Simulation summary

HSE06 on r²SCAN geometries predicts that a Zn atom (bonded to 4 O; 3.55 Å from the defect) at an O vacancy holding one H (charge +1; as H on metal; the missing O was bonded to 1 Ga and 2 Zn; nearest metals Zn at 1.8 Å, Zn at 2.6 Å, Ga at 3.5 Å, Zn at 3.6 Å and Zn at 3.6 Å) in amorphous InGaZnO$_{4}$ (remark: such values missed their lab check; a learned potential made the glass; includes a lasting rearrangement of the glass) has a ⁶⁷Zn C_Q of 37.2 MHz.